formula  space group  method  CBM effective mass [m_0]
monoclinic BiBrCl<sub>2</sub>  Cm  r2SCAN+rVV10  0.93